Calculated properties

formula & space group & case & theory & remark & result \\
\hline
MgCp2 adsorbed on bare monoclinic HfO2(-111) & - & molecular adsorption, coverage 0.76 nm⁻² & HSE06-D3//r²SCAN+rVV10 & not checked against measurements; partly dissociated, with a bond stretched by over 18% & ΔE_ads (negative means binding) -2.77 eV \\
ZnTe & F-43m & vacancy of Zn, net spin 1 μB at charge -1 and 0 μB at charge -2 & r²SCAN & depends on the cell's size; this method missed its lab check & (2-/-) CTL above the VBM 0.34 eV; (2-/-) CTL below the CBM 1.46 eV \\
Si2CN4 & Aea2 & interstitial Mo & r²SCAN & - & minimum Mo–C interatomic distance in charge state -3 2.10 Å; minimum Mo–C interatomic distance in charge state -4 2.05 Å \\
polar Pca2₁ Hf0.75Zr0.25O2 containing Gd on 6.25% of cation sites together with compensating O-site vacancies on 1.56% of O sites & - & zero stress, single Hf23Zr7Gd2O63 SQS cell, homogeneous polarization switching with polar and spacer layers interchanged & r²SCAN & the same calculation in r2SCAN+rVV10 missed its lab check; real films switch at far lower fields & intrinsic coercive field for forward switching, from the steepest slope of the energy path 12.5 MV/cm; intrinsic Ec from the steepest slope of the path (backward) 9.4 MV/cm \\
4H-silicon carbide & - & Zn incorporated on the Si sublattice, h Si site, moment 2 μB for q = 0 and 1 μB for q = -1, metastable structure for q = 0 and -1 & HISS & the spin is unsure; such barriers missed their lab check, and real ones can be far lower & Marcus barrier for hole capture in charge state -1 0.15 eV \\
reaction RuCp2* → Ru(Cp)* + (Cp)* on Al-terminated RuAl(100) precovered with 22.3 Ru per nm² & - & slab area 1.61 × 10⁻¹⁴ cm² per cell & rev-vdW-DF2 & the program warned about an electronic state; the search may have missed a lower arrangement of the layer & TS Ru···C distance (bond cleavage) 2.86 Å; magnitude of the imaginary frequency at the transition state in the rigid-slab approximation 35 cm-1; q_Bader(ads) at the TS -0.84 e; ΔE_ZPE‡ for the forward reaction 0.01 eV \\
p(2×2)-reconstructed clean Si(100) with buckled dimers & - & one impact of a neutral 15 eV Ar atom, perpendicular impact, aimed 1.79 Å laterally from a surface Si atom at the very top and 0.84 Å from a deeper Si atom 1.4 Å beneath the top, 0 K slab & r²SCAN & not checked against measurements; one trajectory, not a mean; too near zero to tell its sign & residual energy change ΔE (relaxed slab and departed species at rest minus unperturbed slab and free projectile) 0.24 eV \\
amorphous indium zinc oxide with an atomic In:Zn ratio of 2:1 & - & O atom (bonded to 2 In and 1 Zn; to 2 In and 2 Zn without the defect; 3.11 Å from the defect) at an O vacancy (charge +2; the missing O was bonded to 3 In; nearest metals In at 2.3 Å, In at 2.3 Å, In at 2.4 Å, Zn at 3.1 Å and In at 3.6 Å) & r²SCAN & not checked against measurements; a learned potential made the glass; without the cell's charged background, about 0.2 eV higher per unit of positive charge; with the core hole its sign may differ & initial-state ΔBE(O 1s) vs. the O mean in the defect-free film -0.23 eV; initial-state O 1s core-level shift (CLS) from the same atom's binding energy in the pristine structure -0.42 eV \\
monoclinic zirconia & P21/c & Tc incorporated on the Zr sublattice, M_tot = 1 μ_B at q = -4, M_tot = 0 μ_B at q = -5 & DD-r²SCAN & one charge is never the lowest (negative U); such values missed their lab check & vertical defect-to-conduction-band transition energy, initial charge -5 1.54 eV \\
TiN/o-Hf0.5Zr0.5O2/TiN stack in short circuit ((001)-oriented Pca2_1 film, Ti-terminated (111) electrodes) & - & 8 cation planes thick, ordered alloy, rock-salt TiN strained to the film, abrupt single-domain model, polarization relative to cubic fluorite, Pt in place of the metal of the electrode's first plane at the top interface, polarized toward the top interface & LDA on r²SCAN+rVV10 geometries & not checked against measurements; an electrode reconstructed & out-of-plane electric field in the film (negative when opposite to the polarization) 8.9 MV/cm \\
amorphous In-Ga-Zn-O (In:Ga:Zn = 1:4:1) & - & O atom (bonded to 2 In and 1 Ga; 3.76 Å from the defect) at interstitial H (charge -1; as H on metal; nearest metals In at 1.8 Å, In at 3.0 Å, Ga at 3.1 Å, Ga at 3.2 Å and Ga at 3.2 Å) & r²SCAN & such values missed their lab check; a learned potential made the glass; usually not the lowest form at this charge; includes a lasting rearrangement of the glass & C_Q(¹⁷O) 4.41 MHz; quadrupolar asymmetry parameter ηQ 0.65 \\
hydroxylated anatase TiO2(001), with 4.7 terminal OH per nm² & - & Ti atom (in C8H20N2Ti; bonded to 2 N, and to 2 O of the surface) of the adsorbed product of the step O-H* + O-Ti(NEt2)3* → (O)2Ti(NEt2)2* + HNEt2 (earlier: Ti(NEt2)4 binds at O-H and loses NEt2 as HNEt2), coverage 0.78 per nm² & PBEsol ΔSCF on r²SCAN+rVV10 geometries & not checked against measurements; the real surface's full reconstruction is left out; the product may have lower forms; less sure for a transition metal in a compound & core-level Ti 2p3/2 binding-energy shift (relative to Ti bonded to 4 N in gaseous Ti(NEt2)4) 1.45 eV \\
isolated Ag adatom at the A-type step (square microfacet) of Au(111) & - & - & PBEsol & - & energy at the lower step edge relative to the terrace -0.638 eV \\
reaction Ti(CH3)2(Cp)* → Ti(CH3)2* + (Cp)* on Si-terminated TiSi(210) (axes b < c < a) & - & - & harmonic transition-state theory on r²SCAN+rVV10//rev-vdW-DF2 & the same calculation in rev-vdW-DF2 missed its lab check on barriers; DFT didn't follow the whole path & log10 of the forward rate constant in s⁻¹ at 200 °C 0.3; log10 of the forward rate constant in s⁻¹ at 300 °C 2.8; log10 of the forward rate constant in s⁻¹ at 400 °C 4.5; lg(k_rev/s⁻¹) at 300 °C, site-normalised, unit coverages 6.8 \\
amorphous In-Ga-Zn-O (In:Ga:Zn = 2:1:1) & - & O atom (bonded to 3 In and 1 Ga; 3.75 Å from the defect) at an O vacancy (charge +2; the missing O was bonded to 2 In and 1 Ga; nearest metals In at 2.0 Å, In at 2.3 Å, Ga at 2.5 Å, In at 3.1 Å and In at 3.4 Å) & r²SCAN & such values missed their lab check; a learned potential made the glass; includes a lasting rearrangement of the glass & C_Q(¹⁷O) 1.62 MHz; quadrupolar asymmetry parameter ηQ 0.49 \\
reaction Ir(EtCp)(chd)* → Ir(cyclo[CH2CHCHCHCHCH])(EtCp)* + H* on Ir(100) & - & chd: 1,3-cyclohexadiene & harmonic transition-state theory on optB88-vdW//rev-vdW-DF2 & the same calculation in rev-vdW-DF2 missed its lab check on barriers; an adsorbed state has a lower form, perhaps behind a barrier & log10 of the forward rate constant in s⁻¹ at 200 °C 6.2; log10 of the forward rate constant in s⁻¹ at 300 °C 7.4; log10 of the forward rate constant in s⁻¹ at 400 °C 8.2 \\
sapphire (alumina) & - & Y incorporated on the Al sublattice paired with interstitial O, charge -1, spin 1/2, about C1 symmetry, nucleus: Al with 6 O at 1.84 to 2.02 Å, 1.84 Å from the atom with the most spin & PBEsol on HSE06 geometries & this charge is never the stable one; the isotropic part lacks core polarization & ²⁷Al isotropic hyperfine coupling constant -12.4 MHz; ²⁷Al anisotropic hyperfine constant b (A∥ = a + 2b) 1.08 MHz \\
reaction Si(CH3)3(NHSiF3) + H2O → Si(CH3)3(NH2) + SiF3(OH) in aqueous solution & - & undissociated solutes at 1 mol L⁻¹ in pure water, no explicit solvent molecules & PBE0-D3(BJ)/SMD//B3LYP-D4 & checked against only a few measurements & change in Gibbs energy on reaction at 25 °C -16.1 kJ mol⁻¹ \\
AlN(10-10) (bare) & - & band of the antisymmetric deformation of CH3 bonded to N (mixed with the umbrella of CH3 bonded to N; 17 modes per cell) at the reacting site after the step Hf(NMe2)4 → Hf(NMe2)3* + NMe2*, computational cell 0.9 nm² in area & r²SCAN+rVV10 & the product may have lower forms & intensity-weighted average harmonic wavenumber 1476 cm-1; vibrational wavenumber in the harmonic approximation with hydrogen exchanged for deuterium 1071 cm-1 \\
InGaZnO4 (amorphous) & - & O atom (bonded to 1 In, 1 Ga and 1 Zn; 2.15 Å from the defect) at interstitial H (charge -1; as a hydroxyl; nearest metals Ga at 2.6 Å, Ga at 2.7 Å, In at 2.9 Å, Ga at 3.0 Å and Ga at 3.4 Å) & r²SCAN & such values missed their lab check; a learned potential made the glass; metals trap two of the electrons, and in HSE06 such forms are almost never as stable as charge +1; includes a lasting rearrangement of the glass; the sign means little, as η is near 1 & C_Q(¹⁷O) -5.48 MHz; quadrupolar asymmetry parameter ηQ 0.91 \\
amorphous In-Ga-Zn-O (In:Ga:Zn = 3:2:1) & - & O atom (bonded to 2 In and 1 Zn; 3.01 Å from the defect) at an O vacancy (charge 0; the missing O was bonded to 3 In; nearest metals In at 1.9 Å, In at 1.9 Å, In at 2.5 Å, In at 3.0 Å and Ga at 3.4 Å) & HSE06 on r²SCAN geometries & such values missed their lab check; a learned potential made the glass & C_Q(¹⁷O) 4.65 MHz \\
Ni2Al3 intermetallic & P-3m1 & Cd solute, Δμi ≤ 0 and vacancy E_f ≥ 0 as the only bounds on the rich limits, no limits from other compounds & optB86b-vdW on r²SCAN geometries & the same calculation in r2SCAN missed its lab check; this route is in doubt & equilibrium activation energy Q for diffusion via Ni vacancies in the Ni-rich limit, measured from its lowest-energy site 6.18 eV; equilibrium activation energy Q for diffusion via Al vacancies in the Ni-rich limit, measured from its lowest-energy site 2.52 eV; equilibrium activation energy Q for diffusion via Ni vacancies in the Al-rich limit, measured from its lowest-energy site 2.47 eV; equilibrium activation energy Q for diffusion via Al vacancies in the Al-rich limit, measured from its lowest-energy site 3.96 eV \\
Ru & P63/mmc & C-F pair (interstitial C and F off-centre on a vacant Ru site), 96-site supercell, 3.54 Å apart, sharing no host neighbours, C beside 6 Ru, F beside 3 Ru & r²SCAN & - & relaxation volume change ΔV_rel on pairing -0.3 Å3; largest displacement among the host lattice atoms 0.14 Å; partial charge on carbon from Bader analysis -0.86 e; d_min(C-Ru) 1.98 Å; partial charge on fluorine from Bader analysis -0.68 e; d_min(F-Ru) 2.16 Å \\
H3O⁺-assisted cleavage of the Sc–N bond by HF in water for the Sc(OH)F(H2O)-NHSc(OH)2(H2O) cluster model of ScN & - & microsolvated by 3 additional H2O, c(preassociated etchant) = 1 mol/L, entering ligand first adds to the metal center & ωB97M-V/SMD//B3LYP-D4 & this method missed its lab check; includes the metal's uptake of water; the metal may hold too few waters; forms with a further bridge, which can be much lower, were left out & Gibbs energy change ΔG for forming the prereaction complex from the separated reactants at 25 °C -178.7 kJ mol⁻¹; Gibbs free energy change at 25 °C from the separated reactants to transition state 1 (Sc-F bond-forming step) -145.0 kJ mol⁻¹; Gibbs free energy change from the separated reactants to the bond-intact intermediate bearing a new non-water ligand on the metal center at 25 °C -211.3 kJ mol⁻¹; ΔG‡ of the second TS (Sc–N scission with H transfer, 25 °C) measured from the separated reactants -152.7 kJ mol⁻¹; relative Gibbs energy of the post-reaction complex (25 °C, separated reactants as zero) -267.0 kJ mol⁻¹ \\